1. 3C-SiC in F-43m, Ga on Si's site, charge -1, no free-carrier scattering, 1e20 defects/cm³: HSE06 (partly with r2SCAN force constants) + T-matrix and Boltzmann transport (remark: the same calculation in r2SCAN missed its lab check on dopants that give free carriers; may not be converged in the phonon mesh) phonon thermal conductivity at 300 K with the defect's mass mismatch but unchanged force constants 285 W/(m·K)
2. gas-phase ligand-exchange reaction MoOCl4 + AlH(CH3)2 → MoH(O)Cl3 + Al(CH3)2Cl: ωB97X-D3(BJ) entropy change of the reaction at 298 K and 1 bar 17.6 J/(mol K), ΔZPE_rxn 5.7 kJ mol⁻¹
3. mono-H-terminated Si(111), one H per top-layer Si, etch step (*Si)GeI3 + I2(g) → *SiI + GeI4(g) (I2 breaking the last Ge-Si back bond), 1.15 nm² supercell: r2SCAN+rVV10 (remark: not checked against measurements; crowded by its periodic images) pre-reaction adsorption energy, negative for a bound state -0.57 eV
4. amorphous Al2O3, reaction Al-O + H2O → Al-OH + H-O of one molecule with one Al-O bond, at one 1.78 Å bond picked as typical, with the attacked Al bonded to 5 O, and the leaving O to 3 Al at angles of 129° and 136° to the bond: r2SCAN on r2SCAN+rVV10 geometries (remark: the same calculation in r2SCAN+rVV10 missed its lab check on reaction energies; a learned potential made the glass; other bonds change too; the search is unsure in glasses with a metal; the attacked bond doesn't fully break) ΔE_rxn (vs. free molecule + empty glass, negative = favourable) 0.57 eV
5. acac-release step SiH3OC(CH3)(CHC(CH3)(O))* ⟶ acac* + SiH3* at the Mo(110) surface, acac: acetylacetonate: r2SCAN+rVV10//rev-vdW-DF2 (remark: the same calculation in rev-vdW-DF2 missed its lab check; it probably has a faster way to split) transition-state energy relative to the gas-phase reactant -4.65 eV
6. monoclinic HfO2, H-C pair (H_i–C_O), charge +1, at a 3-fold site of O, C1 symmetry, local vibrational mode: the highest of 3, mainly a stretch of C-H: r²SCAN proportion of the vibrational mode's kinetic energy localised on the hydrogen of the defect 0.93, proportion of the vibrational mode's kinetic energy localised on the carbon of the defect 0.07
7. Pt3 cluster on Ti(0001), lowest-energy structure found, unreacted with the surface: RPBE (remark: the same calculation in r2SCAN+rVV10 missed its lab check; the slab's magnetism may be an artefact) average adatom–adatom binding energy per atom of the cluster, isolated-adatom reference (positive = attractive) -0.05 eV, E_detach (one atom to an isolated adatom) -0.05 eV, formation energy per atom with respect to bulk metal -1.69 eV, cluster binding energy per atom with respect to atoms in vacuum (> 0 if bound) 6.52 eV
8. the reaction Rh(acac)(CO)2* → Rh(CH3C(O)CHC(CH2)O)(CO)2* + H* on Rh(111), acac: acetylacetonate: RPBE//rev-vdW-DF2 ETS − EIS, with the adsorbed reactant as initial state 0.42 eV, transition-state energy relative to the gas-phase reactant -0.25 eV
9. pristine iridium (111) substrate, intact adsorbed EtOH, adsorbed at a surface density of 0.98 × 10¹⁴ per cm²: r2SCAN on r2SCAN+rVV10 geometries work function (WF) of the surface with the adsorbed species 4.58 eV
10. gaseous FeOF2, name: difluorooxoiron: B2GP-PLYP-D3(BJ)//ωB97X-D3(BJ) (remark: the triplet is spin-contaminated, so the true gap may differ much; spin-contaminated; an electronic state is unsure) ΔE_elec(triplet − quintet) 0.05 eV
11. CH2C* → CHC* + H* on Co(0001): harmonic transition-state theory on r2SCAN+rVV10//rev-vdW-DF2 (remark: the same calculation in rev-vdW-DF2 missed its lab check on barriers) log10 of the forward rate constant in s⁻¹ at 200 °C 8.5, log10 of the forward rate constant in s⁻¹ at 300 °C 9.3, log10 of the forward rate constant in s⁻¹ at 400 °C 9.8, log10 of the backward rate constant in site⁻¹ s⁻¹ at 300 °C and unit coverages 4.8
12. L12 LaTl3: RPBE a-axis length 4.976 Å; vs experimental value: a = 4.803 Å (L1_2)